{"compound": "clean Al(111) surface", "system": "Mo atom (in F4Mo; bonded to 4 F, and to Al of the surface) of reacted MoF6 (split into F4Mo (on Al) and 2 × F (on Al)), coverage 0.91 per nm²", "method": "r2SCAN ΔSCF on r2SCAN+rVV10 geometries", "remark": "its lab check passed, but had no case like this; its calibration, in a metal, may not carry over; other products may be lower; less sure for a transition metal in a compound", "binding energy of the Mo 3d5/2 photoemission line (zero at the Fermi level, calibrated using one measured line) [eV]": 228.49}
{"compound": "(110) surface of molybdenum with a 2×1 superstructure of oxygen in threefold hollows at half-monolayer coverage", "system": "surface Mo atom (bonded to 2 O and 10 Mo, and to F of the adsorbate; 1.1 Å below the adsorbate-free surface's top heavy atom) beside reacted ClF3 (split into Cl (on Mo) and 3 × F (on Mo)), coverage 0.89 per nm²", "method": "r2SCAN ΔSCF on r2SCAN+rVV10 geometries", "remark": "its lab check passed, but had no case like this; other products may be lower", "binding energy of the Mo 3d5/2 photoemission line (zero at the Fermi level, calibrated using one measured line) [eV]": 228.44, "Mo 3d5/2 relative binding energy (substrate line set to zero) [eV]": 0.54, "Mo 3d5/2 CLS in the initial-state approximation, relative to the substrate peak [eV]": 0.66, "Mo 3d5/2 XPS shift due to final-state effects, measured from the substrate's own peak [eV]": -0.12}
{"compound": "amorphous SiO2 bearing 4.1 fluorine atoms per square nanometer", "system": "Mo atom (bonded to 4 N) of intact adsorbed Mo(NtBu)2(NMe2)2, coverage 0.69 per nm²", "method": "r2SCAN ΔSCF on r2SCAN+rVV10 geometries", "remark": "its lab check passed, but had no case like this; one small patch, and a learned potential made the glass; the surface is metastable, as it has a lower form; its calibration, in a metal, may not carry over; less sure for a transition metal in a compound", "Mo 3d5/2 binding energy (referenced to the vacuum level of the adsorbate-free surface, calibrated to one measured line) [eV]": 236.25}
{"compound": "a-InGaZnO4 with OH coverage of 6.9 nm⁻²", "system": "Mo atom (in F4Mo; bonded to 4 F, and to 2 O of the surface) of the adsorbed product of the step O-H* + O-MoF5* → (O)2MoF4* + HF (earlier: MoF6 binds at O-H and loses F as HF), coverage 0.86 per nm²", "method": "r2SCAN ΔSCF on r2SCAN+rVV10 geometries", "remark": "its lab check passed, but had no case like this; one small patch, and a learned potential made the glass; the surface is metastable, as it has a lower form; its calibration, in a metal, may not carry over; the product may have lower forms; less sure, as electrons probably drifted into a level that the hole pulls down; functionals disagree widely; less sure for a transition metal in a compound", "Mo 3d5/2 binding energy (referenced to the vacuum level of the adsorbate-free surface, calibrated to one measured line) [eV]": 238.60}
{"compound": "amorphous SiO2 film with Mo(110) top and bottom electrodes and 1.8 × 10¹⁴ cm⁻² of extra oxygen", "system": "Mo atom (bonded to 1 O at 2.38 Å, 1 B at 2.44 Å and 9 Mo at 2.61 to 3.19 Å; bonded to the added B; in the electrode's outer plane) at interstitial B (1.7 Å into the amorphous SiO2 from the electrode's outer plane) in a stack", "method": "PBEsol ΔSCF on r2SCAN geometries", "remark": "atoms' shifts narrowly missed their lab check; one small model of the interface; the stack has a lower, rebuilt form; includes a wider rearrangement of the stack", "Mo 3d5/2 CEBE (zero at EF, scale calibrated to one measured line) [eV]": 228.04, "Mo 3d XPS chemical shift from the mean line of the electrode interior in the defect-free stack [eV]": -0.09, "initial-state part of ΔEB(Mo 3d) w.r.t. the mean EB of interior electrode sites with the defect absent [eV]": 0.04, "contribution of final-state effects to the molybdenum 3d XPS shift from the mean peak position inside the electrode of the defect-free system [eV]": -0.13}
{"compound": "clean Ir(111) surface", "system": "Mo atom (in Cl4Mo; bonded to 4 Cl, and to 2 Ir of the surface) of the adsorbed product of the step MoCl5 → MoCl4* + Cl*, coverage 0.98 per nm²", "method": "RPBE ΔSCF on r2SCAN+rVV10 geometries", "remark": "its lab check passed, but had no case like this; its calibration, in a metal, may not carry over; the product may have lower forms; about the mean of a spin-split line; less sure for a transition metal in a compound", "binding energy of the Mo 3d5/2 photoemission line (zero at the Fermi level, calibrated using one measured line) [eV]": 228.72}
{"compound": "TaN(100) (cubic, clean, distorted)", "system": "Mo atom (in ClMoO2; bonded to 2 O and Cl, and to N and Ta of the surface) of the adsorbed product of the step MoO2Cl2 → MoO2Cl* + Cl*, coverage 0.65 per nm²", "method": "r2SCAN ΔSCF on r2SCAN+rVV10 geometries", "remark": "its lab check passed, but had no case like this; the thin slab distorts; the surface is metastable, as it has a lower form; the program warned about the relaxation's electronic state; the slab is probably too thin, so it may be 0.4 eV off; its calibration, in a metal, may not carry over; the product may have lower forms; less sure for a transition metal in a compound", "binding energy of the Mo 3d5/2 photoemission line (zero at the Fermi level, calibrated using one measured line) [eV]": 228.57}